Simulation summary

O vacancy filled by one H in amorphous InGaZnO₄, mean over 3 sites with 2 In + 1 Ga + 1 Zn around the site by HSE06 (remark: a learned potential made the glass; not checked against measurements; the RPA puts such levels lower in energy; leaves out sites that trap nothing; some of its traps are shallow in r2SCAN, and may ionise in a larger cell) => E_CBM - E(+/−) -0.61 eV, energy separation EC − ET for the +1/-1 transition, each charge state having made any downhill hop -0.61 eV